Simulation summary

At the rVV10 level, Ni5BiTe2 (space group I4/mmm) shows a bulk modulus K of 48 GPa.
According to PBEsol, NaCaLuH6 (space group P-6, no. 174) has a bulk modulus K of 53 GPa.